Calculated properties

Q: What does PBEsol+SOC give for Ag3KCs2C6 (No. 12) (remark: doubtful: it includes the strain energy of another functional's geometry)?
A: The enthalpy of mixing ΔH_mix from the P4/mmm end members CsAgC2 and KAgC2 is 9.274 meV per atom.